DFT results

- bare bixbyite Y2O3(111), surface Y atom (bonded to 6 O; 1.0 Å below the surface's top heavy atom; one of 4 alike): HSE06 ΔSCF on r²SCAN+rVV10 geometries (remark: its lab check passed, but had no case like this; its calibration, in a metal, may not carry over; less sure for a transition metal in a compound) yttrium 3d5/2 ionisation energy referred to the vacuum level and calibrated against one measured line 160.49 eV
- gaseous tris(cyclopentadienyl)yttrium (YCp3), Y atom (bonded to 15 C), isolated molecule: PBEsol ΔSCF on r²SCAN+rVV10 geometries (remark: its lab check passed, but lacked some of these elements; its calibration, in a metal, may not carry over; less sure for a transition metal in a compound) yttrium 3d5/2 ionisation energy referred to the vacuum level and calibrated against one measured line 162.54 eV